First-principles data

compound & system & theory & remark & result \\
\hline
clean ruthenium (0001) surface & ordered monolayer of the thiol C12H10S (R-SH → RS* + ½ H2, R = biphenyl-4-yl), 3.17 molecules per nm², 1 per cell & BEEF-vdW on rev-vdW-DF2 geometries & not checked against measurements & average reaction energy per adsorbate (uncoated surface and gas as reference, negative = favourable) -2.15 eV; φ (uncoated substrate) 5.23 eV \\
clean copper (100) surface & ordered monolayer of the phosphonic acid C10H6F17O3P (R-PO(OH)2 → RPO3* + H2, R = 1H,1H,2H,2H-perfluorodecyl), 2.63 molecules per nm², 1 per cell & BEEF-vdW on rev-vdW-DF2 geometries & not checked against measurements & average reaction energy per adsorbate (uncoated surface and gas as reference, negative = favourable) -1.70 eV; φ (uncoated substrate) 4.73 eV \\
bare α-Al2O3(0001) & ordered monolayer of the thiol C6H6S (R-SH → RS* + H*, R = phenyl, H* on a surface anion), 5.11 molecules per nm², 2 per cell & BEEF-vdW on rev-vdW-DF2 geometries & not checked against measurements & average reaction energy per adsorbate (uncoated surface and gas as reference, negative = favourable) -1.12 eV \\
clean tungsten (110) surface & ordered monolayer of the phosphonic acid C11H25O4P (R-PO(OH)2 → RPO3H* + ½ H2, R = 11-hydroxyundecyl), 4.04 molecules per nm², 2 per cell & BEEF-vdW on rev-vdW-DF2 geometries & not checked against measurements & average reaction energy per adsorbate (uncoated surface and gas as reference, negative = favourable) -3.01 eV; φ (uncoated substrate) 5.07 eV \\
adsorbate-free Cu2O(111) & ordered monolayer of the phosphonic acid C12H24F3O3P (R-PO(OH)2 → RPO3H* + H*, R = 12,12,12-trifluorododecyl, H* on a surface anion), 2.15 molecules per nm², 2 per cell & rev-vdW-DF2 & not checked against measurements; a non-stoichiometric surface may be more stable; a proton has passed between the heads, so the equation gives their average form; includes a rearrangement of the surface & average reaction energy per adsorbate (uncoated surface and gas as reference, negative = favourable) -3.15 eV; SAM formation energy per area vs the unfunctionalized surface and gas-phase precursor (favorable when negative) -6.8 eV/nm² \\
bare (001)-oriented monoclinic HfO2 surface & ordered monolayer of the alcohol C8H18O (R-OH → RO* + H*, R = octyl, H* on a surface anion), 2.53 molecules per nm², 2 per cell & rev-vdW-DF2 & not checked against measurements & average reaction energy per adsorbate (uncoated surface and gas as reference, negative = favourable) -2.77 eV; SAM formation energy per area vs the unfunctionalized surface and gas-phase precursor (favorable when negative) -7.0 eV/nm² \\
bare Mo(110) & ordered monolayer of the phosphonic acid C10H6F17O3P (R-PO(OH)2 → RPO3H* + ½ H2, R = 1H,1H,2H,2H-perfluorodecyl), 2.86 molecules per nm², 1 per cell & BEEF-vdW on rev-vdW-DF2 geometries & not checked against measurements & average reaction energy per adsorbate (uncoated surface and gas as reference, negative = favourable) -3.14 eV; φ (uncoated substrate) 4.79 eV \\
adsorbate-free TiN(100) & ordered monolayer of the carboxylic acid C9H18O2 (R-COOH → RCOO* + ½ H2, R = octyl), 3.2 molecules per nm², 2 per cell & r2SCAN+rVV10 on rev-vdW-DF2 geometries & not checked against measurements & average reaction energy per adsorbate (uncoated surface and gas as reference, negative = favourable) -3.01 eV; φ (uncoated substrate) 2.79 eV \\